First-principles data

According to AM05, HgTiN2 (P3m1) has a G_VRH of 30.57 GPa, a polycrystalline Young's modulus (Hill) of 85.30 GPa, an elastic stiffness coefficient c11 of 184.8 GPa, an elastic stiffness coefficient c12 of 121.2 GPa and an elastic stiffness coefficient c13 of 89.89 GPa.